Compound  Symmetry  Theory  Remark  Result
Sn₂Ge₂STe₃  R3m  PET-OMat-S (machine-learned potential)  -  polycrystalline shear modulus in the Voigt-Reuss-Hill approximation 16.06 GPa; Young's modulus (Voigt–Reuss–Hill average) 40.81 GPa; elastic tensor component C11 64.24 GPa; elastic tensor component C12 21.02 GPa; elastic tensor component C13 20.76 GPa; elastic tensor component C33 30.80 GPa
Y₃Fe₂Zn  P4/mmm  MACE-MPA-0 (machine-learned potential)  doubtful: it relaxed to a cell whose proportions differ from the given one's by over 8%  polycrystalline shear modulus in the Voigt-Reuss-Hill approximation 32.52 GPa; Young's modulus (Voigt–Reuss–Hill average) 79.68 GPa; elastic tensor component C11 94.24 GPa; elastic tensor component C12 18.46 GPa; elastic tensor component C13 29.73 GPa; elastic tensor component C33 90.65 GPa
Ir₂CuGa  Fm-3m  PET-OMat-S (machine-learned potential)  -  polycrystalline shear modulus in the Voigt-Reuss-Hill approximation 87.29 GPa; Young's modulus (Voigt–Reuss–Hill average) 232.2 GPa; elastic tensor component C11 300.4 GPa; elastic tensor component C12 190.9 GPa; elastic tensor component C44 119.3 GPa; Poisson's ratio (Hill) 0.330
ZrGaAl₂  I4/mmm  MACE-MPA-0 (machine-learned potential)  -  polycrystalline shear modulus in the Voigt-Reuss-Hill approximation 77.08 GPa; Young's modulus (Voigt–Reuss–Hill average) 182.6 GPa; elastic tensor component C11 197.9 GPa; elastic tensor component C12 103.6 GPa; elastic tensor component C13 29.12 GPa; elastic tensor component C33 168.3 GPa
Ti₈Pb₃Ge  Imm2  MACE-MPA-0 (machine-learned potential)  -  polycrystalline shear modulus in the Voigt-Reuss-Hill approximation 47.97 GPa; Young's modulus (Voigt–Reuss–Hill average) 127.5 GPa; highest Γ-point phonon frequency of the simulation cell 255.8 cm⁻¹; ΔH_mix relative to Ti₂Ge (P63/mmc) and Ti₂Pb (P63/mmc) 2.832 meV per atom; Poisson's ratio (Hill) 0.329; longitudinal sound speed in the polycrystalline material 4.805 km/s
MgSiAsP  I2₁2₁2₁  PET-OMAD-S (machine-learned potential)  -  polycrystalline shear modulus in the Voigt-Reuss-Hill approximation 27.39 GPa; Young's modulus (Voigt–Reuss–Hill average) 72.21 GPa; highest Γ-point phonon frequency of the simulation cell 460.0 cm⁻¹; ΔH_mix relative to MgSiP₂ (I-42d) and MgSiAs₂ (I-42d) 3.049 meV per atom; Poisson's ratio (Hill) 0.318; longitudinal sound speed in the polycrystalline material 5.857 km/s
CdHgBe₄S₆  P3m1  PET-OMat-S (machine-learned potential)  -  polycrystalline shear modulus in the Voigt-Reuss-Hill approximation 24.13 GPa; Young's modulus (Voigt–Reuss–Hill average) 64.96 GPa; elastic tensor component C11 106.5 GPa; elastic tensor component C12 41.17 GPa; elastic tensor component C13 43.79 GPa; elastic tensor component C33 180.9 GPa
Na₃CdF₆  R3  SevenNet-l3i5 (machine-learned potential)  -  polycrystalline shear modulus in the Voigt-Reuss-Hill approximation 14.25 GPa; Young's modulus (Voigt–Reuss–Hill average) 38.01 GPa; elastic tensor component C11 61.47 GPa; elastic tensor component C12 34.30 GPa; elastic tensor component C13 29.13 GPa; elastic tensor component C33 43.53 GPa